Formula, Symmetry, Case, Method, Remark, Result, experiment
Cd4Sb2Te, I4/mmm, -, PET-OMAD-S (machine-learned potential), -, lowest zone-centre optic mode frequency (negative when imaginary) -47.18 1/cm, -
CaMg2BN3, I4/mmm, -, DFT (PBEsol), -, conduction-band effective mass 0.27 m_0, -
C8H6N2O2Se4, P-1, +1.6% biaxial strain in the (100) plane, rVV10, -, directionally averaged hole effective mass (harmonic mean) 0.457 m_0; total energy per atom referenced to zero strain 0.171 meV/atom; avg. in-plane stress (+ = tension) 0.115 GPa, -
Nb3Ag, Pm-3n, -, PET-OMat-S (machine-learned potential), -, polycrystalline P-wave velocity 4.678 km/s; polycrystalline transverse sound velocity 1.871 km/s; ΘD (elastic) 240.1 K, -
Y7In2Se3, C2/m, under biaxial strain of +1.5% in the (001) plane, DFT (PBEsol), -, total energy per atom referenced to zero strain 2.909 meV/atom; avg. in-plane stress (+ = tension) 1.178 GPa, -
copper(I) dicyanamide, Cmcm, -, r2SCAN+D3(BJ), doubtful, directionally averaged hole effective mass (harmonic mean) 1.010 m_0, -
B3 magnesium selenide, -, shear strain of +2.25% between the [001] and [110] directions, r2SCAN meta-GGA, -, conduction-band effective mass 0.21 m_0, -
C13H16Ru, P-1, at 2 GPa, r2SCAN+D3(BJ), -, maximum distance from Ru to its first-shell neighbors 2.242 angstrom; volume strain εV -10.08 %, -
Ba3Zn2Sn4, C2/m, -, HSE06 hybrid DFT, -, V/N 33 Å^3/atom, -
Ti2Pt6B, Fm-3m, lattice parameters set to Ti2Co6B values, r2SCAN meta-GGA, -, density of states N(E) averaged over approximately EF ± 0.2 eV 0.987 states/eV per atom, -
Ag3Cu3P2S8, P1, -, r2SCAN meta-GGA, -, E_form -0.3 eV per atom, -
Ti3Pd5, P4/mmm, -, EAM (force field), doubtful: it relaxed to a cell whose proportions differ from the given one's by over 8%, V/N 16 Å^3/atom, -
AgCu2GaS4, Pmn21, -, BLYP, -, density of states N(E) averaged over approximately EF ± 0.4 eV 0.660 states/eV per atom, -
PbSn4HgSe6, P2/m, +1% biaxial strain in the (010) plane, v2-sregTM, -, density of states N(E) averaged over approximately EF ± 0.4 eV 0.220 states/eV per atom, -
CaTiRhP2, I-4m2, lattice parameters set to CaMnRhP2 values, PBEsol+DMFT, -, largest persistent d-electron local moment in the paramagnet 0.304 Bohr magnetons; largest instantaneous d-shell moment m_inst 1.657 Bohr magnetons; mass enhancement m*/m 1.182, -
strontium hexafluoroaurate, P-4m2, -, PBEsol+D3(BJ), doubtful: it includes the strain energy of another functional's geometry, E_form -1.4 eV per atom, -
Gd2BiO2, I4/mmm, under biaxial strain of -2% in the (001) plane, DFT (PBEsol), -, strain along the (001) plane normal 1.392 %, -
C6H9N3S2, P21, -1.5% biaxial strain in the (001) plane, HSE06+D3(BJ), doubtful: the cell isn't fully relaxed, computed Eg 2.7 eV, -
Mo4CrMn3, P4/mmm, -, AM05, -, computed Eg 0.0 eV, -
coesite (SiO2), C2/c, +1.6% biaxial strain in the (010) plane, G0W0+BSE, -, refractive index at 589 nm including excitonic effects 1.596, "unstrained SiO2 (coesite, C2/c): refractive index 1.59 (at 589 nm, single listed index)"
Mn5S6, P-31c, -, PBEsol+DMFT, not the ground state, largest persistent d-electron local moment in the paramagnet 4.305 Bohr magnetons; largest instantaneous d-shell moment m_inst 4.378 Bohr magnetons, -
SrMg2Ag2, I4/mmm, -, r2SCAN meta-GGA, -, lowest zone-centre optic mode frequency (negative when imaginary) 82.19 1/cm, -
Co4ZnIn3, P4/mmm, -, PET-OMat-S (machine-learned potential), -, polycrystalline shear modulus in the Voigt-Reuss-Hill approximation 56.10 GPa; modulus of elasticity (Hill average) 147.3 GPa; C11 170.9 GPa; C12 111.1 GPa; C13 109.4 GPa; C33 176.2 GPa, -
Ta3V2Al6, Cmmm, -, PET-OMAD-S (machine-learned potential), -, E_form -0.1 eV per atom, -